Simulation summary

According to mBJ, KNaTa<sub>2</sub>O<sub>6</sub> (space group Fm-3m, cubic) (biaxial ε<sub>∥</sub> = -3%, (001) plane) has a computed smallest direct gap of 3.782 eV.